r2SCAN meta-GGA predicts that interstitial hydrogen near the Si2N2O/Si(001) heterointerface (0.4 Å into the amorphous Si2N2O from interface 2, bonded to 1 N at charge +1, bonded to 1 N at charge -1) (remark: one site in one model; one charge is only metastable; the H stays a proton, with its electrons on the stack's own atoms; the same calculation in HSE06 missed its lab check) has an E(+1/0) − EV, with EV of Si of 1.43 eV and an E(+1/-1) − EV, with EV of Si of 1.05 eV.
HSE06 hybrid DFT gives interstitial hydrogen near the Si(001)/SiO2 interface (model 2) (1.4 Å into the Si from interface 1, bonded to 2 Si at charge +1, bonded to 1 Si at charge -1) (remark: one site in one model; includes a wider rearrangement of the stack; this method missed its lab check) an E(+1/0) − EV, with EV of Si of 0.56 eV, a trap depth below the Si conduction band, +1/0 transition of 0.57 eV, a +1/0 CTL referenced to the VBM of amorphous SiO2 of 4.32 eV, a trap depth below the conduction band of amorphous SiO2, +1/0 transition of 3.15 eV, an E(0/-1) − EV, with EV of Si of 0.91 eV and a trap depth below the Si conduction band, 0/-1 transition of 0.22 eV.
HISS gives a complex of one nitrogen vacancy and 2 hydrogen atoms near the interface of Si3N4 on Si(001) (0.3 Å into the amorphous Si3N4 from interface 1) (remark: one site in one model; a metastable level in HSE06; the passivant doesn't stay bonded at the defect; a nearby site is lower; a lower state of another sort isn't counted; includes a wider rearrangement of the stack; the same calculation in HSE06 missed its lab check) an E(0/-1) − EV, with EV of Si of 0.32 eV.
r2SCAN meta-GGA gives interstitial hydrogen near the HfSiO4/Si(001) heterointerface (0.2 Å into the amorphous HfSiO4 from interface 1, the upper (001) face of Si against HfSiO4, bonded to 1 Hf + 1 Si at charge +1, bonded to 1 Si at charge -1) (remark: one site in one model; a metastable level in HSE06; its rebonding leaves an atom further out short of a bond; the same calculation in HSE06 missed its lab check) an E(0/-1) − EV, with EV of Si of 0.21 eV.
HSE06 hybrid DFT predicts that a Si vacancy with added 4 H near the interface of Si4O5N2 on Si(001) (1.0 Å into the Si from interface 1) (remark: one site in one model; one charge is only metastable; the defect moves or rebonds away from this site; this method missed its lab check) has an E(+1/0) − EV, with EV of Si of -0.84 eV.